Relaxed structures from a DFT study of P on Pt's site at the coherent twin boundary on (111) in Pt (Fm-3m)

They can include metastable forms and reference structures, such as a clean host or a free molecule. Learned potentials proposed many of the starting structures, and made any amorphous part.

A guest at one site (PPt191), relaxed in r2SCAN:
192
Lattice="8.3613 -4.8274 0 0 9.6548 0 0 0 36.4897" pbc="T T T"
Pt 5.574 -3.218 2.238
Pt 1.396 -0.803 2.249
Pt 4.179 -0.803 2.249
Pt 6.964 -0.803 2.235
Pt 0.003 1.61 2.249
Pt 5.572 1.61 2.249
Pt 1.394 4.02 2.249
Pt 4.18 4.02 2.249
Pt 6.971 4.025 2.235
Pt 0 6.437 2.238
Pt 2.787 6.433 2.235
Pt 2.787 1.609 2.262
Pt 2.787 -1.608 4.516
Pt 5.577 -1.61 4.514
Pt 1.395 0.805 4.543
Pt 4.18 0.805 4.543
Pt 6.97 0.802 4.514
Pt 0.001 3.218 4.516
Pt 2.787 3.217 4.543
Pt 5.573 3.218 4.516
Pt 8.358 3.218 4.514
Pt 1.395 5.635 4.514
Pt 4.18 5.635 4.514
Pt 6.966 5.629 4.514
Pt 4.184 -2.399 6.786
Pt 6.978 -2.424 6.786
Pt 2.787 0.018 6.836
Pt 5.589 -0.009 6.791
Pt 1.409 2.405 6.836
Pt 4.165 2.405 6.836
Pt 6.957 2.403 6.786
Pt 0.014 4.823 6.786
Pt 2.787 4.845 6.791
Pt 5.56 4.823 6.786
Pt 8.346 4.819 6.791
Pt 1.39 7.255 6.786
Pt 5.574 -3.218 9.085
Pt 1.397 -0.776 9.085
Pt 4.177 -0.776 9.085
Pt 6.983 -0.814 9.085
Pt 0.026 1.598 9.085
P 2.787 1.609 9.085
Pt 5.548 1.598 9.085
Pt 1.416 4.005 9.085
Pt 4.158 4.005 9.085
Pt 6.952 4.014 9.085
Pt 0 6.437 9.085
Pt 2.787 6.455 9.085
Pt 2.787 0.018 11.335
Pt 1.409 2.405 11.335
Pt 4.165 2.405 11.335
Pt 4.184 -2.399 11.385
Pt 6.978 -2.424 11.385
Pt 5.589 -0.009 11.38
Pt 6.957 2.403 11.385
Pt 0.014 4.823 11.385
Pt 2.787 4.845 11.38
Pt 5.56 4.823 11.385
Pt 8.346 4.819 11.38
Pt 1.39 7.255 11.385
Pt 1.395 0.805 13.627
Pt 4.18 0.805 13.627
Pt 2.787 3.217 13.627
Pt 2.787 -1.608 13.654
Pt 5.577 -1.61 13.656
Pt 6.97 0.802 13.656
Pt 0.001 3.218 13.654
Pt 5.573 3.218 13.654
Pt 8.358 3.218 13.656
Pt 1.395 5.635 13.656
Pt 4.18 5.635 13.656
Pt 6.966 5.629 13.656
Pt 5.574 -3.218 15.933
Pt 1.396 -0.803 15.922
Pt 4.179 -0.803 15.922
Pt 6.964 -0.803 15.935
Pt 0.003 1.61 15.922
Pt 2.787 1.609 15.909
Pt 5.572 1.61 15.922
Pt 1.394 4.02 15.922
Pt 4.18 4.02 15.922
Pt 6.971 4.025 15.935
Pt 0 6.437 15.933
Pt 2.787 6.433 15.935
Pt 4.181 -2.412 18.207
Pt 6.969 -2.415 18.207
Pt 0 0 18.202
Pt 2.787 0.001 18.196
Pt 5.574 0 18.202
Pt 1.394 2.413 18.196
Pt 4.18 2.413 18.196
Pt 6.967 2.412 18.207
Pt 0.002 4.827 18.207
Pt 2.787 4.827 18.202
Pt 5.572 4.827 18.207
Pt 1.393 7.243 18.207
Pt 6.967 -4.023 20.483
Pt 2.787 -1.608 20.48
Pt 5.575 -1.609 20.483
Pt 1.393 0.804 20.474
Pt 4.181 0.804 20.474
Pt 6.968 0.804 20.483
Pt 0.001 3.217 20.48
Pt 2.787 3.219 20.474
Pt 5.573 3.217 20.48
Pt 1.394 5.633 20.483
Pt 4.18 5.633 20.483
Pt -0.001 8.045 20.483
Pt 5.574 -3.218 22.759
Pt 1.393 -0.803 22.754
Pt 4.181 -0.803 22.754
Pt 6.969 -0.805 22.757
Pt 0.001 1.608 22.754
Pt 2.787 1.609 22.751
Pt 5.573 1.608 22.754
Pt 1.395 4.023 22.754
Pt 4.179 4.023 22.754
Pt 6.966 4.022 22.757
Pt 0 6.437 22.759
Pt 2.787 6.438 22.757
Pt 4.181 -2.413 25.028
Pt 6.969 -2.414 25.028
Pt 0 0 25.028
Pt 2.787 0 25.026
Pt 5.574 0 25.028
Pt 1.394 2.414 25.026
Pt 4.18 2.414 25.026
Pt 6.967 2.413 25.028
Pt 0.001 4.827 25.028
Pt 2.787 4.828 25.028
Pt 5.573 4.827 25.028
Pt 1.393 7.242 25.028
Pt 6.968 -4.023 27.33
Pt 2.787 -1.609 27.33
Pt 5.574 -1.609 27.33
Pt 1.393 0.804 27.33
Pt 4.181 0.804 27.33
Pt 6.968 0.805 27.33
Pt 0 3.218 27.33
Pt 2.787 3.219 27.33
Pt 5.574 3.218 27.33
Pt 1.393 5.632 27.33
Pt 4.181 5.632 27.33
Pt 0 8.046 27.33
Pt 4.181 -2.413 29.632
Pt 6.969 -2.414 29.632
Pt 0 0 29.633
Pt 2.787 0 29.634
Pt 5.574 0 29.633
Pt 1.394 2.414 29.634
Pt 4.18 2.414 29.634
Pt 6.967 2.413 29.632
Pt 0.001 4.827 29.632
Pt 2.787 4.828 29.633
Pt 5.573 4.827 29.632
Pt 1.393 7.242 29.632
Pt 5.574 -3.218 31.902
Pt 1.393 -0.803 31.906
Pt 4.181 -0.803 31.906
Pt 6.969 -0.805 31.903
Pt 0.001 1.608 31.906
Pt 2.787 1.609 31.91
Pt 5.573 1.608 31.906
Pt 1.395 4.023 31.906
Pt 4.179 4.023 31.906
Pt 6.966 4.022 31.903
Pt 0 6.437 31.902
Pt 2.787 6.438 31.903
Pt 6.967 -4.023 34.177
Pt 2.787 -1.608 34.18
Pt 5.575 -1.609 34.177
Pt 1.393 0.804 34.186
Pt 4.181 0.804 34.186
Pt 6.968 0.804 34.177
Pt 0.001 3.217 34.18
Pt 2.787 3.219 34.186
Pt 5.573 3.217 34.18
Pt 1.394 5.633 34.177
Pt 4.18 5.633 34.177
Pt -0.001 8.045 34.177
Pt 4.181 -2.412 36.454
Pt 6.969 -2.415 36.454
Pt 0 0 36.458
Pt 2.787 0.001 36.464
Pt 5.574 0 36.458
Pt 1.394 2.413 36.464
Pt 4.18 2.413 36.464
Pt 6.967 2.412 36.454
Pt 0.002 4.827 36.454
Pt 2.787 4.827 36.458
Pt 5.572 4.827 36.454
Pt 1.393 7.243 36.454

A guest at one site (PPt191), relaxed in r2SCAN:
192
Lattice="8.3613 -4.8274 0 0 9.6548 0 0 0 36.4897" pbc="T T T"
Pt 5.569 -3.215 2.232
Pt 1.398 -0.807 2.24
Pt 4.183 -0.807 2.237
Pt 6.969 -0.801 2.237
Pt 0 1.614 2.24
Pt 2.793 1.612 2.232
Pt 5.571 1.608 2.237
Pt 1.393 4.026 2.237
Pt 4.178 4.02 2.237
Pt 6.963 4.02 2.24
Pt 0 6.43 2.232
Pt 2.791 6.436 2.237
Pt 6.955 -4.016 4.527
Pt 2.81 -1.622 4.524
Pt 5.588 -1.61 4.519
Pt 1.406 0.812 4.527
Pt 4.173 0.793 4.519
Pt 6.961 0.817 4.519
Pt 0 3.245 4.524
Pt 2.773 3.217 4.519
Pt 5.551 3.205 4.524
Pt 1.4 5.645 4.519
Pt 4.189 5.62 4.519
Pt 0 8.031 4.527
P 0 0 6.234
Pt 4.193 -2.421 6.79
Pt 6.994 -2.44 6.812
Pt 2.752 -0.01 6.812
Pt 5.574 0 6.78
Pt 1.367 2.388 6.812
Pt 4.168 2.407 6.79
Pt 6.977 2.449 6.812
Pt 0 4.842 6.79
Pt 2.787 4.827 6.78
Pt 5.61 4.818 6.812
Pt 1.384 7.277 6.812
Pt 5.587 -3.226 9.094
Pt 1.394 -0.805 9.105
Pt 4.178 -0.802 9.084
Pt 6.967 -0.808 9.084
Pt 0 1.609 9.105
Pt 2.774 1.602 9.094
Pt 5.577 1.61 9.084
Pt 1.394 4.02 9.084
Pt 4.183 4.025 9.084
Pt 6.968 4.023 9.105
Pt 2.784 6.437 9.084
Pt 0 6.452 9.094
Pt 4.169 -2.407 11.385
Pt 6.959 -2.416 11.402
Pt 0 0 11.388
Pt 2.79 0.009 11.402
Pt 5.574 0 11.385
Pt 1.402 2.411 11.402
Pt 4.192 2.42 11.385
Pt 6.974 2.407 11.402
Pt 0 4.814 11.385
Pt 2.787 4.827 11.385
Pt 5.572 4.836 11.402
Pt 1.387 7.235 11.402
Pt 6.969 -4.024 13.668
Pt 2.784 -1.607 13.665
Pt 5.57 -1.609 13.662
Pt 1.392 0.804 13.668
Pt 4.183 0.808 13.662
Pt 6.97 0.8 13.662
Pt 0 3.215 13.665
Pt 2.792 3.219 13.662
Pt 5.577 3.22 13.665
Pt 1.392 5.628 13.662
Pt 4.178 5.636 13.662
Pt 0 8.047 13.668
Pt 5.573 -3.217 15.939
Pt 1.394 -0.805 15.939
Pt 4.181 -0.804 15.935
Pt 6.967 -0.804 15.935
Pt 0 1.61 15.939
Pt 2.789 1.61 15.939
Pt 5.574 1.609 15.935
Pt 1.394 4.023 15.935
Pt 4.18 4.023 15.935
Pt 6.967 4.023 15.939
Pt 0 6.435 15.939
Pt 2.787 6.436 15.935
Pt 4.18 -2.413 18.213
Pt 6.967 -2.413 18.212
Pt 0 0 18.213
Pt 2.787 0 18.212
Pt 5.574 0 18.211
Pt 1.394 2.414 18.212
Pt 4.181 2.414 18.213
Pt 6.968 2.413 18.212
Pt 0 4.827 18.213
Pt 2.787 4.827 18.211
Pt 5.574 4.828 18.212
Pt 1.394 7.241 18.212
Pt 6.968 -4.023 20.488
Pt 2.787 -1.609 20.486
Pt 5.575 -1.609 20.487
Pt 1.393 0.804 20.488
Pt 4.18 0.804 20.487
Pt 6.968 0.805 20.487
Pt 0 3.218 20.486
Pt 2.787 3.218 20.487
Pt 5.574 3.218 20.486
Pt 1.394 5.632 20.487
Pt 4.181 5.632 20.487
Pt 0 8.046 20.488
Pt 5.574 -3.218 22.76
Pt 1.394 -0.805 22.761
Pt 4.18 -0.804 22.76
Pt 6.968 -0.805 22.76
Pt 0 1.61 22.761
Pt 2.787 1.609 22.76
Pt 5.574 1.609 22.76
Pt 1.394 4.023 22.76
Pt 4.181 4.023 22.76
Pt 6.967 4.023 22.761
Pt 0 6.436 22.76
Pt 2.787 6.437 22.76
Pt 4.181 -2.414 25.03
Pt 6.968 -2.414 25.03
Pt 0 0 25.032
Pt 2.787 0 25.03
Pt 5.574 0 25.029
Pt 1.394 2.413 25.03
Pt 4.181 2.414 25.03
Pt 6.968 2.414 25.03
Pt 0 4.827 25.03
Pt 2.787 4.827 25.029
Pt 5.574 4.827 25.03
Pt 1.393 7.241 25.03
Pt 6.967 -4.023 27.332
Pt 2.787 -1.609 27.33
Pt 5.575 -1.609 27.329
Pt 1.394 0.805 27.332
Pt 4.181 0.804 27.329
Pt 6.967 0.805 27.329
Pt 0 3.218 27.33
Pt 2.787 3.218 27.329
Pt 5.574 3.218 27.33
Pt 1.394 5.632 27.329
Pt 4.181 5.631 27.329
Pt 0 8.045 27.332
Pt 4.182 -2.414 29.629
Pt 6.968 -2.413 29.631
Pt 0 0 29.635
Pt 2.787 0 29.631
Pt 5.574 0 29.628
Pt 1.393 2.414 29.631
Pt 4.18 2.413 29.629
Pt 6.967 2.414 29.631
Pt 0 4.828 29.629
Pt 2.787 4.827 29.628
Pt 5.574 4.827 29.631
Pt 1.394 7.241 29.631
Pt 5.574 -3.218 31.901
Pt 1.394 -0.805 31.902
Pt 4.181 -0.804 31.899
Pt 6.967 -0.804 31.899
Pt 0 1.61 31.902
Pt 2.787 1.609 31.901
Pt 5.574 1.609 31.899
Pt 1.394 4.023 31.899
Pt 4.18 4.023 31.899
Pt 6.967 4.022 31.902
Pt 0 6.436 31.901
Pt 2.787 6.436 31.899
Pt 6.968 -4.023 34.176
Pt 2.782 -1.606 34.171
Pt 5.573 -1.609 34.173
Pt 1.393 0.805 34.176
Pt 4.181 0.805 34.173
Pt 6.968 0.804 34.173
Pt 0 3.212 34.171
Pt 2.788 3.219 34.173
Pt 5.579 3.221 34.171
Pt 1.393 5.631 34.173
Pt 4.18 5.633 34.173
Pt 0 8.046 34.176
Pt 4.166 -2.405 36.437
Pt 5.574 0 36.449
Pt 4.196 2.422 36.437
Pt 0 4.81 36.437
Pt 2.787 4.827 36.449
Pt 6.961 -2.417 36.451
Pt 0 0 36.456
Pt 2.788 0.007 36.451
Pt 1.4 2.411 36.451
Pt 6.973 2.409 36.451
Pt 5.573 4.834 36.451
Pt 1.388 7.237 36.451

A guest at one site (PPt191), relaxed in r2SCAN:
192
Lattice="8.3613 -4.8274 0 0 9.6548 0 0 0 36.4897" pbc="T T T"
Pt 5.584 -3.223 2.235
Pt 1.394 -0.783 2.232
Pt 4.177 -0.802 2.23
Pt 6.977 -0.811 2.235
Pt 0.019 1.598 2.232
Pt 2.768 1.598 2.232
Pt 5.564 1.604 2.235
Pt 1.394 4.018 2.23
Pt 4.171 4.017 2.235
Pt 6.972 4.025 2.23
Pt 0.001 6.448 2.235
Pt 2.786 6.448 2.235
Pt 7.006 -4.015 4.487
Pt 2.761 -1.58 4.487
Pt 5.564 -1.603 4.501
Pt 4.143 0.813 4.487
Pt 6.968 0.805 4.507
Pt 0.012 3.181 4.487
Pt 2.775 3.181 4.487
Pt 5.584 3.224 4.501
Pt 1.394 5.62 4.501
Pt 4.181 5.632 4.507
Pt 0.026 8.074 4.487
P 1.394 0.805 5.102
Pt 6.945 -2.4 6.774
Pt 2.807 -0.011 6.783
Pt 5.57 0.011 6.774
Pt 8.354 -0.009 6.774
Pt 1.394 2.436 6.783
Pt 4.204 2.427 6.774
Pt 6.979 2.412 6.774
Pt 2.794 4.819 6.774
Pt 5.578 4.838 6.774
Pt 8.342 4.816 6.783
Pt 1.394 7.214 6.774
Pt 4.169 7.239 6.774
Pt 1.394 -0.805 9.086
Pt 4.208 -0.82 9.094
Pt 6.979 -0.805 9.087
Pt 0 1.609 9.086
Pt 2.788 1.609 9.086
Pt 5.568 1.6 9.087
Pt 8.356 1.619 9.087
Pt 4.169 4.022 9.087
Pt 6.94 4.007 9.094
Pt 1.394 4.055 9.094
Pt 2.792 6.447 9.087
Pt 5.581 6.427 9.087
Pt 6.968 -2.414 11.388
Pt 2.789 -0.001 11.382
Pt 5.577 0.002 11.396
Pt 8.359 0.001 11.396
Pt 1.394 2.416 11.382
Pt 4.18 2.414 11.388
Pt 6.968 2.411 11.396
Pt 2.79 4.829 11.396
Pt 5.572 4.829 11.396
Pt 8.359 4.826 11.382
Pt 1.394 7.241 11.388
Pt 4.18 7.238 11.396
Pt 6.969 -4.023 13.659
Pt 2.787 -1.608 13.659
Pt 5.576 -1.61 13.663
Pt 1.394 0.805 13.652
Pt 4.18 0.804 13.659
Pt 6.968 0.805 13.668
Pt 0.001 3.218 13.659
Pt 2.786 3.218 13.659
Pt 5.572 3.217 13.663
Pt 1.394 5.634 13.663
Pt 4.181 5.632 13.668
Pt 0 8.047 13.659
Pt 5.575 -3.218 15.936
Pt 1.394 -0.804 15.931
Pt 4.18 -0.804 15.933
Pt 6.968 -0.805 15.936
Pt 0.001 1.609 15.931
Pt 2.787 1.609 15.931
Pt 5.574 1.609 15.936
Pt 1.394 4.022 15.933
Pt 4.18 4.022 15.936
Pt 6.968 4.023 15.933
Pt 0 6.437 15.936
Pt 2.787 6.437 15.936
Pt 4.181 -2.414 18.209
Pt 6.968 -2.414 18.208
Pt 0 0 18.207
Pt 2.787 0 18.207
Pt 5.574 0 18.209
Pt 1.394 2.413 18.207
Pt 4.18 2.413 18.208
Pt 6.968 2.414 18.209
Pt 0 4.827 18.209
Pt 2.787 4.827 18.209
Pt 5.574 4.827 18.209
Pt 1.394 7.242 18.208
Pt 6.968 -4.023 20.483
Pt 2.787 -1.609 20.483
Pt 5.574 -1.609 20.484
Pt 1.394 0.805 20.482
Pt 4.181 0.804 20.483
Pt 6.968 0.805 20.484
Pt 0 3.218 20.483
Pt 2.787 3.218 20.483
Pt 5.574 3.218 20.484
Pt 1.394 5.632 20.484
Pt 4.181 5.632 20.484
Pt 0 8.046 20.483
Pt 5.575 -3.218 22.757
Pt 1.394 -0.805 22.756
Pt 4.181 -0.805 22.757
Pt 6.968 -0.805 22.757
Pt 0 1.609 22.756
Pt 2.787 1.609 22.756
Pt 5.574 1.609 22.757
Pt 1.394 4.023 22.757
Pt 4.18 4.023 22.757
Pt 6.968 4.023 22.757
Pt 0 6.437 22.757
Pt 2.787 6.437 22.757
Pt 4.181 -2.414 25.026
Pt 6.969 -2.414 25.027
Pt 0 0 25.027
Pt 2.787 0 25.027
Pt 5.574 0 25.026
Pt 1.394 2.414 25.027
Pt 4.18 2.413 25.027
Pt 6.967 2.414 25.026
Pt 0 4.828 25.026
Pt 2.787 4.828 25.026
Pt 5.574 4.827 25.026
Pt 1.394 7.242 25.027
Pt 6.968 -4.023 27.328
Pt 2.787 -1.608 27.328
Pt 5.575 -1.609 27.326
Pt 1.394 0.805 27.328
Pt 4.18 0.804 27.328
Pt 6.968 0.805 27.324
Pt 0.001 3.218 27.328
Pt 2.786 3.218 27.328
Pt 5.574 3.218 27.326
Pt 1.394 5.633 27.326
Pt 4.181 5.632 27.324
Pt 0 8.046 27.328
Pt 4.181 -2.414 29.625
Pt 6.968 -2.414 29.627
Pt -0.001 0 29.631
Pt 2.788 0 29.631
Pt 5.574 0 29.625
Pt 1.394 2.415 29.631
Pt 4.18 2.414 29.627
Pt 6.967 2.414 29.625
Pt 0 4.828 29.625
Pt 2.787 4.828 29.625
Pt 5.574 4.827 29.625
Pt 1.394 7.241 29.627
Pt 1.394 -0.804 31.898
Pt 4.183 -0.806 31.9
Pt 6.97 -0.804 31.894
Pt 0 1.609 31.898
Pt 2.787 1.609 31.898
Pt 5.574 1.607 31.894
Pt 8.36 1.611 31.894
Pt 1.394 4.026 31.9
Pt 4.179 4.023 31.894
Pt 6.965 4.021 31.9
Pt 2.788 6.438 31.894
Pt 5.575 6.435 31.894
Pt 6.97 -4.022 34.171
Pt 2.785 -1.608 34.171
Pt 5.57 -1.607 34.165
Pt 1.394 0.805 34.177
Pt 4.178 0.805 34.171
Pt 6.968 0.805 34.169
Pt 0 3.216 34.171
Pt 2.787 3.216 34.171
Pt 5.578 3.221 34.165
Pt 1.394 5.627 34.165
Pt 4.181 5.632 34.169
Pt 0.002 8.047 34.171
Pt 6.952 -2.405 36.431
Pt 5.573 0.004 36.448
Pt 8.358 -0.003 36.448
Pt 4.196 2.423 36.431
Pt 6.972 2.413 36.448
Pt 2.79 4.824 36.448
Pt 5.576 4.832 36.448
Pt 1.394 7.223 36.431
Pt 4.176 7.24 36.448
Pt 0.001 0 36.454
Pt 2.786 0 36.454
Pt 1.394 2.413 36.454

A guest at one site (PPt191), relaxed in r2SCAN:
192
Lattice="8.3613 -4.8274 0 0 9.6548 0 0 0 36.4897" pbc="T T T"
Pt 5.574 -3.218 2.236
Pt 1.419 -0.778 2.212
Pt 4.155 -0.778 2.212
Pt 6.957 -0.798 2.228
Pt 0.036 1.618 2.212
Pt 5.538 1.618 2.212
Pt 1.403 3.987 2.212
Pt 4.171 3.987 2.212
Pt 6.978 4.029 2.228
Pt 0 6.437 2.236
Pt 2.787 6.424 2.228
P 2.787 1.609 2.798
Pt 6.975 -4.01 4.506
Pt 5.56 -1.609 4.506
Pt 8.337 -1.595 4.503
Pt 1.38 0.797 4.499
Pt 4.194 0.797 4.499
Pt 6.961 0.817 4.506
Pt 2.787 3.234 4.499
Pt 5.599 3.232 4.503
Pt 1.386 5.62 4.506
Pt 4.188 5.62 4.506
Pt 0.014 8.046 4.506
Pt 2.787 8.017 4.503
Pt 6.963 -2.409 6.786
Pt 2.787 -0.007 6.782
Pt 5.578 -0.002 6.791
Pt 8.355 0.002 6.786
Pt 1.388 2.417 6.782
Pt 4.187 2.417 6.782
Pt 6.972 2.418 6.786
Pt 2.787 4.832 6.791
Pt 5.58 4.829 6.786
Pt 8.357 4.825 6.791
Pt 1.395 7.235 6.786
Pt 4.179 7.235 6.786
Pt 5.574 -3.218 9.089
Pt 1.381 -0.797 9.086
Pt 4.193 -0.797 9.086
Pt 6.996 -0.821 9.104
Pt 0 1.595 9.086
Pt 2.787 1.609 9.077
Pt 5.574 1.595 9.086
Pt 1.406 4.03 9.086
Pt 4.168 4.03 9.086
Pt 6.94 4.007 9.104
Pt 0 6.437 9.089
Pt 2.787 6.469 9.104
Pt 4.184 -2.409 11.394
Pt 6.97 -2.419 11.394
Pt 2.787 0.001 11.383
Pt 5.577 -0.002 11.391
Pt 1.394 2.413 11.383
Pt 4.18 2.413 11.383
Pt 6.965 2.409 11.394
Pt 0.006 4.828 11.394
Pt 2.787 4.831 11.391
Pt 5.569 4.828 11.394
Pt 8.358 4.826 11.391
Pt 1.39 7.246 11.394
Pt 6.968 -4.023 13.661
Pt 2.787 -1.607 13.66
Pt 5.574 -1.609 13.661
Pt 1.394 0.805 13.657
Pt 4.18 0.805 13.657
Pt 6.968 0.805 13.661
Pt 0.002 3.217 13.66
Pt 2.787 3.218 13.657
Pt 5.573 3.217 13.66
Pt 1.393 5.632 13.661
Pt 4.181 5.632 13.661
Pt 0 8.046 13.661
Pt 5.574 -3.218 15.934
Pt 1.394 -0.804 15.933
Pt 4.18 -0.804 15.933
Pt 6.967 -0.804 15.932
Pt 0.001 1.609 15.933
Pt 2.787 1.609 15.931
Pt 5.574 1.609 15.933
Pt 1.394 4.022 15.933
Pt 4.18 4.022 15.933
Pt 6.968 4.023 15.932
Pt 0 6.437 15.934
Pt 2.787 6.436 15.932
Pt 4.181 -2.414 18.208
Pt 6.968 -2.414 18.208
Pt 0 0 18.207
Pt 2.787 0 18.208
Pt 5.574 0 18.207
Pt 1.394 2.414 18.208
Pt 4.18 2.414 18.208
Pt 6.968 2.414 18.208
Pt 0 4.827 18.208
Pt 2.787 4.827 18.207
Pt 5.574 4.827 18.208
Pt 1.394 7.241 18.208
Pt 6.968 -4.023 20.483
Pt 2.787 -1.608 20.482
Pt 5.574 -1.609 20.483
Pt 1.394 0.805 20.483
Pt 4.181 0.805 20.483
Pt 6.968 0.804 20.483
Pt 0.001 3.218 20.482
Pt 2.787 3.218 20.483
Pt 5.574 3.218 20.482
Pt 1.394 5.632 20.483
Pt 4.18 5.632 20.483
Pt 0 8.046 20.483
Pt 5.574 -3.218 22.755
Pt 1.394 -0.804 22.756
Pt 4.181 -0.804 22.756
Pt 6.968 -0.805 22.755
Pt 0 1.609 22.756
Pt 2.787 1.609 22.758
Pt 5.574 1.609 22.756
Pt 1.394 4.023 22.756
Pt 4.18 4.023 22.756
Pt 6.968 4.023 22.755
Pt 0 6.437 22.755
Pt 2.787 6.436 22.755
Pt 4.18 -2.414 25.024
Pt 6.968 -2.413 25.024
Pt 0.002 0.001 25.026
Pt 2.787 0 25.029
Pt 5.573 0.001 25.026
Pt 1.394 2.414 25.029
Pt 4.18 2.414 25.029
Pt 6.968 2.414 25.024
Pt -0.001 4.827 25.024
Pt 2.787 4.826 25.026
Pt 5.575 4.827 25.024
Pt 1.394 7.241 25.024
Pt 6.968 -4.023 27.324
Pt 2.787 -1.61 27.325
Pt 5.574 -1.609 27.324
Pt 1.393 0.805 27.332
Pt 4.181 0.805 27.332
Pt 6.968 0.805 27.324
Pt -0.001 3.219 27.325
Pt 2.787 3.218 27.332
Pt 5.575 3.219 27.325
Pt 1.393 5.632 27.324
Pt 4.181 5.632 27.324
Pt 0 8.046 27.324
Pt 4.182 -2.412 29.623
Pt 6.969 -2.416 29.623
Pt 2.787 0 29.628
Pt 5.577 -0.002 29.629
Pt 1.393 2.414 29.628
Pt 4.181 2.414 29.628
Pt 6.967 2.412 29.623
Pt 0.002 4.828 29.623
Pt 2.787 4.83 29.629
Pt 5.572 4.828 29.623
Pt 8.359 4.826 29.629
Pt 1.392 7.243 29.623
Pt 5.574 -3.218 31.895
Pt 1.396 -0.803 31.897
Pt 4.179 -0.803 31.897
Pt 6.963 -0.802 31.891
Pt 0.002 1.61 31.897
Pt 2.787 1.609 31.903
Pt 5.572 1.61 31.897
Pt 1.394 4.02 31.897
Pt 4.181 4.02 31.897
Pt 6.972 4.026 31.891
Pt 0 6.437 31.895
Pt 2.787 6.431 31.891
Pt 6.969 -4.019 34.172
Pt 5.57 -1.61 34.172
Pt 8.346 -1.6 34.156
Pt 1.394 0.805 34.177
Pt 4.18 0.805 34.177
Pt 6.966 0.809 34.172
Pt 2.787 3.218 34.177
Pt 5.59 3.227 34.156
Pt 1.391 5.629 34.172
Pt 4.184 5.629 34.172
Pt 0.004 8.045 34.172
Pt 2.787 8.028 34.156
Pt 0.004 0.002 36.444
Pt 2.787 0.021 36.445
Pt 5.571 0.002 36.444
Pt 1.412 2.403 36.445
Pt 4.162 2.403 36.445
Pt 2.787 4.823 36.444
Pt 4.18 -2.403 36.45
Pt 6.977 -2.419 36.45
Pt 6.958 2.409 36.45
Pt 0.009 4.822 36.45
Pt 5.565 4.822 36.45
Pt 1.394 7.252 36.45
